Crystal & Space group & Method & Result \\
\hline
GaIn2F6 & C2/m & DFT-r2SCAN & lattice constant a 7.996 Å; lattice constant b 7.228 Å; lattice constant c 4.847 Å; density 5.295 g/cm³; mean distance to the nearest neighbour 1.940 Å; mean distance from Ga to its 6 nearest neighbours 1.892 Å \\
InHf4GeN2 & P-6m2 & DFT-r2SCAN & lattice constant a 3.229 Å; lattice constant c 14.06 Å \\